| crystal | symmetry | system | theory | remark | M_tot per cell [μB] | highest spin moment of any atom [μB] |
|---|---|---|---|---|---|---|
| K2LiGaF6 | Fm-3m | Ge substituting for Ga, 1 in 4 | PBEsol+D3(BJ) | - | 1 | 0.299 |
| zinc blende indium phosphide | F-43m | Se on the In site (Se_In), site fraction 1/16 | LDA | doubtful | 0.484 | 0.066 |
| hexagonal perovskite Ba5Ta4O15 | - | Y on the Ba site (Y_Ba) (site 1 of 3), site fraction 1/5 | EV93 | doubtful: the moment doesn't fit the electron count, so bands are partly filled on this k-mesh | 0.875 | 0.318 |
| Sr4IrO6 | R-3c | P on the O site (P_O), site fraction 1/24 | r²SCAN | - | 3 | 0.512 |
| orthorhombic W2VReS8 | Imm2, no. 44 | neutral rhenium on the sulfur site (site 4 of 4), 24-atom cell | TASK | doubtful | 3 | 2.972 |
| TlGeVCl6 | P312 | neutral native vanadium interstitial, supercell size: 27 atoms | r²SCAN | - | 11 | 2.451 |
| SnSSe | - | Bi on the S site (Bi_S) in a sheet, site fraction 1/12 | r²SCAN | - | 1 | 0.321 |
| ZrPd2O6 | P-31m | Ir on the Pd site (Ir_Pd), site fraction 1/6 | mBEEF | - | 1 | 0.634 |